{"formula": "Pt1 S4 Ta1", "sg": "#12", "case": "under 1 GPa", "xc": "PBE+D3(BJ)", "density of states within about 0.2 eV of the Fermi level [states/eV per atom]": 0.554}
{"formula": "SrAl2Te4", "sg": "I422", "xc": "HSE06@PBE", "calculated band gap [eV]": 1.9}
{"formula": "hcp scandium", "xc": "GGA-PBEsol", "density of states within about 0.2 eV of the Fermi level [states/eV per atom]": 1.932}
{"formula": "ordered Sc₀.₅Ga₀.₅N", "sg": "#123", "xc": "SCAN", "volume [Å³/atom]": 11}
{"formula": "Au1 In1 Si1", "sg": "#107", "xc": "LDA", "calculated band gap [eV]": 0.0}
{"formula": "gallium telluride", "case": "two-dimensional (2D) nanosheet, strained +2.4% along both in-plane axes", "xc": "HSE", "remark": "doubtful: the step to a band edge, which was taken from another method's bands, may not hold here", "ionization potential [eV]": 5.7}
{"formula": "Al2 Ge1 O7 Si1", "sg": "#8", "xc": "SevenNet-0+D3(BJ) (machine-learned potential)", "volume [Å³/atom]": 11}
{"formula": "MgZn5O6", "sg": "Cm", "case": "+2.4% biaxial strain in the (001) plane, other dimensions held", "xc": "vdW-DF-cx", "calculated smallest direct gap [eV]": 1.193}